First-principles data

formula & method & remark & result \\
\hline
amorphous silicon-arsenic-selenium (11.5 at.% Si, 48 at.% As and 40.5 at.% Se) & a learned potential & - & volumetric mass density 3.918 g/cc; number of atoms per unit volume 33.15 atoms/nm³; average coordination number 2.722 \\
a-Y$_{14.7}$Hf$_{11.7}$Al$_{11.3}$O$_{62.3}$ & r²SCAN with HSE06's shift & a learned potential made the glass & calculated E$_{Tauc}$ 5.70 eV; refractive index n at λ = 633 nm 1.938 \\